DFT results

HSE03 gives Ru₆Si₅Zr [Cmmm, orthorhombic] a computed bandgap energy of 0.0 eV.
B3PW91 gives Ag₃Al₂InSe₆ [I4̄, tetragonal] (under 4 GPa) a computed bandgap energy of 2.2 eV.
r2SCAN+rVV10 gives S₃Sb₄Se₂ [C2/c, monoclinic] a computed bandgap energy of 0.7 eV.
DFT-HSE06 predicts that Ba2LaNbO6 [C2/m] (+1.5% shear strain between [010] and [100]) has a computed bandgap energy of 4.6 eV.
LC-ωPBE gives SeZn [P6₃mc, hexagonal] a computed bandgap energy of 6.9 eV. When SeZn (phase not stated) is measured, the band gap is 2.7 eV (300 K, direct; zincblende and wurtzite not distinguished).
DFT-HSE06 gives CaP4 [P21/c] a computed bandgap energy of 1.1 eV.
DFT-HSE06 gives AlPd₆Ta [P4/mmm, tetragonal] a computed bandgap energy of 0.0 eV.
DFT-HSE06 predicts that Sc3IrO6 [R-3] (+1% biaxial strain in the (0001) plane) has a computed bandgap energy of 3.8 eV.
DFT-PBEsol predicts that Na2BeSnP2 [P3m1] (on the lattice of Na2BeGeP2) has a computed bandgap energy of 0.4 eV.
DFT-HSE06 gives Hg₃N₄W [I4̄2m, tetragonal] a computed bandgap energy of 0.8 eV.
BEEF-vdW gives Al₅Co₄Ru [P4/mmm, tetragonal] a computed bandgap energy of 0.0 eV.
LAK gives SnGeSe2 [R-3m] (+3% uniaxial strain along [11-20]) a computed bandgap energy of 0.0 eV.